wurtzite aluminium nitride (P63mc, hexagonal), point defect As(Al), neutral, 1e20 defects/cm³ by PBEsol (partly with r²SCAN force constants) + T-matrix and Boltzmann transport (remark: the same calculation in r2SCAN missed its lab check) -> mean phonon-defect scattering rate from the force-constant change alone (2 THz) 2.7 ns⁻¹, mean phonon-defect scattering rate from the force-constant change alone (3 THz) 27 ns⁻¹, mean phonon-defect scattering rate from the force-constant change alone (4 THz) 200 ns⁻¹, mean phonon-defect scattering rate from the force-constant change alone (6 THz) 100 ns⁻¹, mean phonon-defect scattering rate from the force-constant change alone (8 THz) 95 ns⁻¹, mean phonon-defect scattering rate from the force-constant change alone (12 THz) 95 ns⁻¹
3C-SiC (F-43m), Cr on Si's site, neutral, 2 unpaired electrons, 1e20 defects/cm³ by r²SCAN + T-matrix and Boltzmann transport (remark: this method missed its lab check; leaves out scattering by the defect's spin or reorientation) -> mean phonon-defect scattering rate from the force-constant change alone (2 THz) 0.056 ns⁻¹, mean phonon-defect scattering rate from the force-constant change alone (3 THz) 0.29 ns⁻¹, mean phonon-defect scattering rate from the force-constant change alone (4 THz) 0.98 ns⁻¹, mean phonon-defect scattering rate from the force-constant change alone (6 THz) 6.2 ns⁻¹, mean phonon-defect scattering rate from the force-constant change alone (8 THz) 49 ns⁻¹, mean phonon-defect scattering rate from the force-constant change alone (12 THz) 33 ns⁻¹
zinc-blende GeSi, point defect Zn(i), ordered model, neutral, 1e20 defects/cm³ by r²SCAN + T-matrix and Boltzmann transport (remark: this method missed its lab check; the real, disordered material conducts heat much less well) -> mean phonon-defect scattering rate from the force-constant change alone (0.5 THz) 0.010 ns⁻¹, mean phonon-defect scattering rate from the force-constant change alone (1 THz) 0.16 ns⁻¹, mean phonon-defect scattering rate from the force-constant change alone (1.5 THz) 0.92 ns⁻¹, mean phonon-defect scattering rate from the force-constant change alone (2 THz) 5.0 ns⁻¹, mean phonon-defect scattering rate from the force-constant change alone (3 THz) 42 ns⁻¹, mean phonon-defect scattering rate from the force-constant change alone (4 THz) 28 ns⁻¹
α-aluminum(III) oxide, point defect Cu(Al), charge -2, Cu relaxed off the site, no free-carrier scattering, 1e20 defects/cm³ by PBEsol (partly with r²SCAN force constants) + T-matrix and Boltzmann transport (remark: the same calculation in r2SCAN missed its lab check on dopants that give free carriers; the defect's scattering is probably a little low) -> mean phonon-defect scattering rate from the force-constant change alone (2 THz) 0.91 ns⁻¹, mean phonon-defect scattering rate from the force-constant change alone (3 THz) 5.4 ns⁻¹, mean phonon-defect scattering rate from the force-constant change alone (4 THz) 100 ns⁻¹, mean phonon-defect scattering rate from the force-constant change alone (6 THz) 160 ns⁻¹, mean phonon-defect scattering rate from the force-constant change alone (8 THz) 150 ns⁻¹, mean phonon-defect scattering rate from the force-constant change alone (12 THz) 180 ns⁻¹